1. Ni6OF11 (space group No. 38): r2SCAN+U μ_O 0.82 μ_B
2. Nb3V3Sb2 (space group No. 25): r2SCAN meta-GGA ε2 at 3 eV excluding the intraband (Drude) term 19, ε2 at 5 eV excluding the intraband (Drude) term 8.3
3. NiSnGe (space group No. 216): r2SCAN meta-GGA 11 component of the elastic stiffness tensor in Voigt notation 161 GPa, 12 component of the elastic stiffness tensor in Voigt notation 78.9 GPa, 44 component of the elastic stiffness tensor in Voigt notation 28.9 GPa
4. Rh4SnAs3 (space group Pm): r2SCAN meta-GGA 44 component of the elastic stiffness tensor in Voigt notation 77.8 GPa, 55 component of the elastic stiffness tensor in Voigt notation 76.6 GPa, 66 component of the elastic stiffness tensor in Voigt notation 79.5 GPa, 15 component of the elastic stiffness tensor in Voigt notation 7.5 GPa, 25 component of the elastic stiffness tensor in Voigt notation 2.2 GPa, 35 component of the elastic stiffness tensor in Voigt notation -5.3 GPa